Simulation summary

- YFe6Si6 (P6/mmm): r2SCAN mean interband ε2 from 800 to 2500 nm 35
- La2PdCu3As4 (P-4m2): r2SCAN mean interband ε2 from 800 to 2500 nm 21
- IrPt (R-3m): r2SCAN mean interband ε2 from 800 to 2500 nm 89
- Pt12Zn3Ge (P4/mmm): r2SCAN mean interband ε2 from 800 to 2500 nm 37